1. SiHCl2 adsorbed on Si-terminated NbSi2(10-12) precovered with 7.8 CH3 per nm², 1.53 nm² cell: r2SCAN+rVV10//rev-vdW-DF2 (remark: the same calculation in rev-vdW-DF2 missed its lab check on clean surfaces; the surface itself rearranges; may include a further rebuilding of the surface) formation energy taking HCl(g), SiH₄(g) and H₂(g) as reference states -1.73 eV, shift in adsorption energy vs. the clean surface (positive if weaker) 0.85 eV